With r2SCAN+rVV10, we obtain for SrCaAgTe3 in Cmcm an unsigned quadrupole coupling constant (QCC) of Ca of 0.455 MHz and a maximum calcium nuclear quadrupole resonance (NQR) frequency of 0.098 MHz. With r2SCAN, we obtain for D019 Co$_3$Nb an unsigned quadrupole coupling constant (QCC) of Co of 42.9 MHz and a maximum cobalt nuclear quadrupole resonance (NQR) frequency of 9.04 MHz. Calculations on BaCa$_2$O$_4$Zn in Cmcm with r2SCAN yield an unsigned quadrupole coupling constant (QCC) of Ca of 1.23 MHz, a maximum calcium nuclear quadrupole resonance (NQR) frequency of 0.264 MHz, an electric field gradient (EFG) V$_{zz}$ at zinc nuclei of -3.11 ×10²¹ V/m², a η$_Q$(Zn) of 0.24, an unsigned quadrupole coupling constant (QCC) of Zn of 9.18 MHz and a maximum zinc nuclear quadrupole resonance (NQR) frequency of 2.72 MHz. With r2SCAN+rVV10, we obtain for Cs$_2$Hg$_3$S$_4$ in Ibam an unsigned quadrupole coupling constant (QCC) of S of 19.5 MHz and a maximum sulfur nuclear quadrupole resonance (NQR) frequency of 10.8 MHz. With r2SCAN+rVV10, we obtain for Ba$_2$GaSe$_5$Zr in Cmc2$_1$ an unsigned quadrupole coupling constant (QCC) of Zr of 6.67 MHz and a maximum zirconium nuclear quadrupole resonance (NQR) frequency of 1.98 MHz. With r2SCAN+U, we obtain for Mg$_{30}$NiO$_{32}$Zn in P4/mmm an unsigned quadrupole coupling constant (QCC) of Ni of 0.407 MHz and a maximum nickel nuclear quadrupole resonance (NQR) frequency of 0.203 MHz. With r2SCAN, we obtain for Al$_2$PdSc$_3$ in P4/mmm an unsigned quadrupole coupling constant (QCC) of Al of 0.369 MHz and a maximum aluminum nuclear quadrupole resonance (NQR) frequency of 0.111 MHz. With r2SCAN, we obtain for TiZn2Sn in P4/mmm an unsigned quadrupole coupling constant (QCC) of Zn of 12.8 MHz, a maximum zinc nuclear quadrupole resonance (NQR) frequency of 3.55 MHz, an electric field gradient (EFG) V$_{zz}$ at tin nuclei of 16.6 ×10²¹ V/m² and a η$_Q$(Sn) of 0.00.